First-principles data

Q: What does DFT (r2SCAN) give for a N-on-O substitution (N_O) in baddeleyite-type hafnium oxide (on the O site with 3 Hf neighbours at a mean 2.08 Å, net spin 1 μB at charge +4 and 0 μB at charge +3, in a metastable form at charge +4) (remark: it has rearranged away from the named sites; one charge is never the lowest (negative U); such values missed their lab check)?
A: The ħΩ (charge +4, +4/+3 configuration coordinate) is 35 meV, the energy released on relaxing charge state +3 from the equilibrium geometry of charge state +4 to its own is 1.29 eV, the dimensionless Huang–Rhys coupling constant S for the defect relaxing in charge state +3 from its charge +4 geometry is 33, the ħΩ (charge +3, +4/+3 configuration coordinate) is 33 meV and the emission FWHM at 0 K for electron capture in charge state +4 is 0.56 eV.